First-principles data

r2SCAN+rVV10 run on Ba₂HgO₃ (space group R3̄m) finished: computed electronic band gap = 2.59 eV
r²SCAN run on gamma-eucryptite (LiAlSiO4) (space group Pc) finished: computed direct band gap = 5.96 eV